| formula | system | functional | remark | co-adsorption energy of both molecules before reaction (negative if bound) [eV] | reaction energy (from the separated reactants to the separated products) [eV] | reaction energy (from the separated reactants to the adsorbed products, before desorption) [eV] | desorption energy of the gaseous product [eV] |
|---|---|---|---|---|---|---|---|
| amorphous SiO2 with a surface OH concentration of 4.1 × 10¹⁴ cm⁻² | etch step (*O)2SiF2 + HF(g) + iPrOH(g) → (*O)SiF3 + *OH + CH3(CH(CH3)(OH))(g) (HF breaking the Si-O back bond, with iPrOH as the proton's relay; once the site has reacted with 1 HF), at the Si atom initially bonded to two F (1.57, 1.58 Å) and two O (1.60, 1.61 Å), 1.61 Å bond cleaved, 1.45 nm² surface cell | r2SCAN+rVV10 | not checked against measurements; one patch of a glass that a learned potential made; one site of one small amorphous model; the surface is metastable, as it has a lower form | -1.59 | -0.66 | -1.36 | 0.70 |
| (2×1)-reconstructed Si(100) carrying one H on every dimer atom | etch step (*Si)2(*SiH)SiF + HF(g) + NH3(g) → (*Si)(*SiH)SiF2 + *SiH + NH3(g) (HF breaking the Si-Si back bond, with NH3 as the proton's relay), 1.18 nm² surface cell | r2SCAN+rVV10 | not checked against measurements | -1.08 | -0.87 | -1.15 | 0.28 |